We ran r2SCAN+rVV10 on an unsupported 5-cation-layer (111) slab cleaved from ferroelectric o-HfO2 (Pca21) (polarization along c, H2O adsorbed on both sides, 4 per side per 45 Å² surface cell) (remark: not checked against measurements; includes the effect of the field from its faces' net charge) and found that its surface excess energy per unit area relative to the parent crystal and gaseous H2O at 0 K, averaged over both sides is -0.146 J/m^2 and its relative energy (references: bulk monoclinic P21/c and free H2O, 0 K) is 3.9 meV per cation. When a free-standing (001) film of 6 cation layers cut from tetragonal (P42/nmc) ZrO2 (indexed on a 3.6 × 3.6 × 5.2 Å cell, with 1 HF taken up on each face per 26 Å² cell) is calculated with r2SCAN on r2SCAN+rVV10 geometries (remark: not checked against measurements; the film left that phase as it relaxed, and what it became depends on the search), the surface excess energy per unit area relative to the parent crystal and gaseous HF at 0 K, averaged over both sides is -0.057 J/m^2, the relative energy (references: bulk monoclinic P21/c and free HF, 0 K) is 64.4 meV per cation and the energy of adsorption on the initially bare film, per HF (negative when energetically favoured) is -2.326 eV.